Calculated properties

| formula | symmetry | system | method | result |
|---|---|---|---|---|
| NbIrAl2 | P4/mmm | - | DFT (r2SCAN) | lattice constant a 2.936 Å; lattice constant c 6.968 Å; density 9.375 g/cm³; mean distance to the nearest neighbour 2.644 Å |
| Cd3IrAu2 | P4/mmm | at the lattice parameters of Mg3IrAu2 | hybrid DFT (HSE06) | theoretical band gap 0.00 eV |